Simulation summary

compound	symmetry	system	functional	result
Pb2Ti3O8	C2/m	(010) in-plane biaxial strain of +1%	DFT-PBEsol	energy relative to the unstrained cell 1.262 meV/atom; mean in-plane stress, positive in tension 1.457 GPa
NaCuC2	P4/mmm	uniaxial strain ∥ [100]: +1%	DFT-r2SCAN	energy relative to the unstrained cell 0.216 meV/atom; uniaxial stress, positive in tension 0.404 GPa
beta-cristobalite SiO2	I-42d	+4.5% biaxial strain parallel to (100), zero out-of-plane strain	non-SCC DFTB (tight binding)	energy relative to the unstrained cell 21.87 meV/atom; mean in-plane stress, positive in tension 5.423 GPa
MgCd2Se3	Cmc21	(001) in-plane biaxial strain of +2%	DFT-r2SCAN	energy relative to the unstrained cell 5.641 meV/atom; mean in-plane stress, positive in tension 1.586 GPa
Sr4ZrPb3O12	P-1	(010) in-plane biaxial strain of +0.8%	r2SCAN+SOC	energy relative to the unstrained cell 1.294 meV/atom; mean in-plane stress, positive in tension 1.771 GPa
LiZrPtIn	F-43m	(001) in-plane biaxial strain of +2%	DFT-r2SCAN	energy relative to the unstrained cell 7.067 meV/atom; mean in-plane stress, positive in tension 3.417 GPa
SrClBr	R-3m	(11-20) in-plane biaxial strain of +0.5%	PET-MAD-S 1.6 (machine-learned potential)	energy relative to the unstrained cell 0.211 meV/atom; mean in-plane stress, positive in tension 0.223 GPa
KAgSe	P4/nmm	+5.4% shear strain between [001] and [110]	r2SCAN+D3(BJ)	energy relative to the unstrained cell 2.738 meV/atom; shear stress 0.648 GPa